Computed values

compound & space group & system & functional & result \\
\hline
Ba$_7$W$_4$O$_{19}$ & No. 12 & - & r2SCANh & theoretical E$_g$^dir 4.17 eV; theoretical band gap including spin-orbit coupling 4.05 eV; mass density 7.49 g/cm3; energy relative to competing phases -8 meV per atom \\
BaZnO2 & P3121 & - & hybrid DFT (HSE06) & theoretical E$_g$^dir 3.96 eV; theoretical band gap including spin-orbit coupling 3.93 eV \\
Y$_3$GaS$_2$(103) & No. 71 & - & DFT (r2SCAN) & γ$_{surf}$ 0.8 J m⁻² \\
Ca$_2$Ni$_2$Cu(013) & No. 71 & nonmagnetic calculation & r2SCAN+rVV10 & γ$_{surf}$ 1.2 J m⁻² \\
Nb$_2$AlB$_6$ & No. 191 & - & r2SCAN+rVV10 & K$_0$ 249 GPa \\
Ta3NbV4O20 & Pm & - & r2SCAN+rVV10 & V/N 16 Å³ per atom \\
Li$_2$NiO$_3$ & No. 12 & temperature: 600, carriers: holes, doping: 19 & r2SCAN+U & ratio of the maximum p-type power factor along the best axis to the worst-axis power factor at the same carrier concentration (AMSET, 600 K) 2.2; dimensionless figure of merit at 600 K, optimized over hole concentration, for an assumed phonon thermal conductivity 0.19; deformation potential E$_{def}$ of the valence band 1.0 eV; high-frequency dielectric constant used as input to AMSET 6.6; static dielectric constant ε$_s$ (AMSET input) 15.8 \\
RbAgCl$_4$ & No. 15 & - & hybrid DFT (HSE06) & theoretical E$_g$^dir 2.27 eV; theoretical band gap including spin-orbit coupling 2.22 eV \\
half-Heusler NiZnSb & - & - & DFT (r2SCAN) & line resistivity at 8 nm linewidth and 300 K (square cross-section, r2SCAN) 18.2 μΩ-cm \\
Cu$_2$Ga$_2$Te$_3$S & No. 5 & temperature: 300 & Boltzmann equation in PBEsol & PBEsol-BTE ⟨κ$_{lat}$⟩ at 300 K 8.24 W/mK; smallest eigenvalue of κ$_{lat}$ (PBEsol, phonon BTE, T = 300 K) 8.08 W/mK; lattice thermal conductivity anisotropy κ$_{max}$/κ$_{min}$ at 300 K (PBEsol, BTE) 1.05; mean relative phonon linewidth at 300 K (BTE, PBEsol) 1.18 %; interband tunnelling share of κ$_{lat}$ at 300 K (Boltzmann equation, PBEsol functional) 0.73 % \\
Sc5MoN6 & C2/m & - & DFT (r2SCAN) & K$_0$ 222 GPa \\
KNb$_7$O$_9$ & No. 123 & - & DFT (r2SCAN) & K$_0$ 211 GPa \\